According to r²SCAN, the palladium platinum silicide PdPtSi [P4/mmm, tetragonal] (2 + 2 superlattice) has a density of states within about 0.4 eV of the Fermi level of 0.321 states/eV per atom, a shear modulus (Hill average) of 63.63 GPa, a Young's modulus (Hill average) of 172.6 GPa, a Poisson's ratio (Hill average) of 0.356, a longitudinal speed of sound in a polycrystal of 4.909 km/s and a transverse speed of sound in a polycrystal of 2.319 km/s.